RPBE//r2SCAN+rVV10 predicts that the etch step (*Ge)2(*GeH)Ge(OH) + HF(g) → (*Ge)(*GeH)GeF(OH) + *GeH (HF breaking the Ge-Ge back bond) on (OH + H)/Ge(100)-(2×1) (one pair on each dimer, every OH on the same side of the row) (at the Ge initially bonded to O at 1.80 Å and to Ge at 2.44, 2.45 and 2.52 Å, breaking its 2.44 Å bond, 1.28 nm² cell) (remark: r2SCAN+rVV10 missed its lab check on barriers) has an E_a (from the adsorbed state) of 1.85 eV, a TS energy relative to isolated reactants of 1.40 eV and a reverse barrier height of 1.03 eV.

rev-vdW-DF2//r2SCAN+rVV10 predicts that the reaction SiH2Cl* → SiH2* + Cl* (decomposition of an adsorbed fragment; the group's Cl moves to a surface Si atom that is three or more bonds from its site, and its Si atom bonds to a surface Si atom that is two bonds from its site) at the two atoms of one dimer (Si-SiH2Cl and Si-Cl) on otherwise clean Si(001)-2×1, strained by +3.0% in its plane (2.51 nm² cell) (remark: r2SCAN+rVV10 missed its lab check on barriers; a bare dimer is flat rather than buckled in some state; on this stretched face a flat dimer may be lower; the path was followed in a higher electronic state; the reference surface relaxed to a lower form) has a ΔE‡ of 0.69 eV.

HSE06-D3(BJ)//r2SCAN+rVV10 with a ωB97M-V cluster correction predicts that the reaction Cl* + H* → HCl(g) (recombinative desorption) at neighbouring atoms of two dimers in one row (Ge-Cl and Si-H) on otherwise H-covered Ge(001)-2×1 (2.56 nm² cell) (remark: r2SCAN+rVV10 missed its lab check on barriers; no saddle was found) has a ΔE‡ of 2.79 eV.

HSE06-D3(BJ)//r2SCAN+rVV10 gives the reaction Al-O-H* + SiCl4 → Al-O-SiCl3* + HCl (next cycle's ligand exchange; following O-H* + AlMe3 → O-AlMe2* + CH4 and then O-AlMe2* + H2O → O-AlMe(OH)* + CH4 and then O-AlMe(OH)* + H2O → O-Al(OH)2* + CH4; the grafted Al is bonded to one O and one OH of the surface) on α-cristobalite SiO2(101) with 4.9 single silanols per nm² (1.63 nm² cell) (remark: r2SCAN+rVV10 missed its lab check on barriers; a barrierless path may exist; the starting surface has a lower form) an activation energy E_a measured from the adsorbed state of 0.37 eV, a TS energy relative to isolated reactants of -0.21 eV, a reverse barrier from the adsorbed products of 0.90 eV and a largest energy rise from any state to any later state along the reaction coordinate, including product desorption of 0.37 eV.

ωB97M-V//r2SCAN+rVV10 gives the reaction Zn(CH3)2(g) → ZnCH3* + CH3* (dissociative adsorption; ZnCH3 goes to the P atom and CH3 to the In atom) at two bonded surface atoms (bare In and bare P) on InP (111)A (clean, 2x2 reconstruction) (1.80 nm² simulation cell) (remark: r2SCAN+rVV10 missed its lab check on barriers) an E_a from the adsorbed state of 0.11 eV, an E_TS relative to separated reactants of -0.45 eV, an activation energy of the reverse reaction of 1.27 eV and a maximum uphill energy along the reaction pathway, from any state to any later one of 0.11 eV.

rev-vdW-DF2//r2SCAN+rVV10 gives the ligand transfer F* + Ga(NMe2)3 → NMe2* + GaF(NMe2)2, which hands NMe2 to a top Al atom (originally bonded to 2 O and 2 F) on amorphous-phase Al2O3, θ(F) = 7.2 nm⁻² (in-plane supercell area: 1.11 nm2) (remark: r2SCAN+rVV10 missed its lab check on barriers; a higher saddle may lie on the way; one patch of a glass that a learned potential made; the surface is metastable, as it has a lower form) an E_a from the adsorbed state of 1.11 eV, a transition state energy with respect to the separated reactants of -0.79 eV, a reverse barrier from the adsorbed products of 0.18 eV and a maximum energy climb along the path through desorption, from any state to a later one of 2.14 eV.

r2SCAN+rVV10 gives the reaction H* + H* → H2(g) (recombinative desorption) at two bonded surface atoms (In-H and As-H) on otherwise bare InAs(110) (1.57 nm² simulation cell) (remark: this method missed its lab check on barriers) a ΔE‡ of 1.34 eV and a reverse barrier from the adsorbed products of 1.50 eV.

r2SCAN+rVV10 predicts that the reaction Si-N + HCl → Si-Cl + H-N of one molecule with one Si-N bond in hydrogenated silicon-rich silicon nitride (SRN, a-SiN:H, H atomic fraction 13%) represented by Si52N56H16 (at the bond giving the lowest saddle point located) (remark: barely checked against measurements; the glass is a bond-switching model; probably about 0.2 eV too low, to judge by coupled cluster on molecules; the attacked bond doesn't fully break) has an E_act with respect to the molecule's most favorable state next to the bond of 0.15 eV.